r²SCAN gives an H atom (neighbours In at 1.80 Å (which has 4 O); nearest O at 2.76 and 2.79 Å) at interstitial H (charge -1; as H on metal; nearest metals In at 1.8 Å, Ga at 3.0 Å, Ga at 3.0 Å, In at 3.0 Å and Zn at 3.1 Å) in InGaZnO₄ (amorphous, low density, 4.75 g/cm³) (remark: such values missed their lab check, which had only other elements; a learned potential made the glass; usually not the lowest form at this charge) a ²H QCC (C_Q) of 0.047 MHz and an EFG asymmetry parameter η of 0.08.